Within r2SCAN, TlCdCrCl6 (thallium cadmium chromium chloride) [P312] is found to have an E_f of -1.40 eV atom⁻¹.
The (10-10) surface plane of Li2NbF6 (lithium niobium fluoride) [P-31m] (film 8.6 angstroms in thickness) was studied in PET-MAD-S 1.6 (machine-learned potential), where its surface energy σ equals 0.39 J/m².